Calculated properties

With r2SCAN meta-GGA, we obtain for AgLiCl$_{2}$ in Pmn2$_{1}$ (remark: doubtful) a hole mass (harmonic mean over directions) of 1.992 m_e. With GGA-PBE, we obtain for KLaRu2O6 in P4/mmm (-1.2% uniaxial strain along [001]) a lattice constant a of 4.024 Å, a lattice constant c of 7.640 Å, a density of 6.390 g/cm³, a mean distance to the nearest neighbour of 2.114 Å, a shortest distance from O to its first shell of neighbours of 1.866 Å and a longest distance from O to its first shell of neighbours of 2.031 Å. With GGA-PBEsol, we obtain for GaAlMg$_{14}$ in Amm2 (+1.5% shear strain between [100] and [001]) a mean distance to the nearest neighbour of 3.053 Å, a shortest distance from Ga to its first shell of neighbours of 3.012 Å and a longest distance from Ga to its first shell of neighbours of 3.175 Å. With PET-MAD-S 1.6+D3(BJ) (machine-learned potential), we obtain for TaMo2ReS8 in Pmm2 a shear modulus (Hill average) of 41.57 GPa, a Young's modulus (Hill average) of 100.6 GPa and a Poisson's ratio (Hill average) of 0.210. Calculations on rutile WO$_{2}$ with WC yield a density of states within about 0.2 eV of the Fermi level of 0.299 states/eV per atom. With PET-OMAD-S (machine-learned potential), we obtain for Zn$_{6}$S$_{3}$SeTe$_{2}$ in P3m1 a formation energy of -0.60 eV/atom. Calculations on ZrSe in P63/mmc (on the lattice of ZrTe) with GGA-PBEsol yield a density of states within about 0.2 eV of the Fermi level of 0.487 states/eV per atom. Calculations on Ag2GeS3 in Cc with GGA-PBEsol yield a formation energy of -0.23 eV/atom. When Ag2GeS3 (Cmc21) is measured, the formation enthalpy is -198 kJ/mol (298 K, EMF).